Computed values

Within transition-state theory on PBEsol with r2SCAN+rVV10's prefactor, a single P adatom on Cu(111) (remark: the same calculation in r2SCAN+rVV10 missed its lab check on barriers; only a scale, as the barrier is under 3 kT) is found to have a rate constant k_hop(25 °C) per path, easiest direction of 2.7e+11 s⁻¹, a rate constant k_hop(100 °C) per path, easiest direction of 4.7e+11 s⁻¹, a rate constant k_hop(250 °C) per path, easiest direction of 9e+11 s⁻¹ and a rate constant k_hop(400 °C) per path, easiest direction of 1.3e+12 s⁻¹.
Within transition-state theory on RPBE with r2SCAN+rVV10's prefactor, a single Hf adatom on Ru(0001) (remark: the same calculation in r2SCAN+rVV10 missed its lab check on barriers) is found to have a rate constant k_hop(25 °C) per path, easiest direction of 1.3e+06 s⁻¹, a rate constant k_hop(100 °C) per path, easiest direction of 2.3e+07 s⁻¹, a rate constant k_hop(250 °C) per path, easiest direction of 5.7e+08 s⁻¹ and a rate constant k_hop(400 °C) per path, easiest direction of 3.5e+09 s⁻¹.